formula; case; theory; remark; bond length of the newly formed Si–H bond in the product state [Å]
Si(111), with one H on each top Si atom; etch step (*Si)GeH2Cl + HF(g) + H2O(g) → *SiH + GeH2ClF(g) + H2O(g) (HF breaking the last Ge-Si back bond, with H2O as the proton's relay), 1.15 nm² cell; r2SCAN+rVV10; -; 1.50
Si0.5Ge0.5(100) (2×1) reconstruction with one H on each atom of the dimers; etch step H(g) → H (on its neighbour Si), with the surface's Ge-Si parted (the first reaction of H• near the Ge-Si dimer bond of (*Si)2(*SiH)GeH), at a site where one Si atom starts bonded to H at 1.49, Ge at 2.38, Ge at 2.39, Ge at 2.44 Å, 1.22 nm² cell; r2SCAN+rVV10; one random arrangement of the alloy; 1.50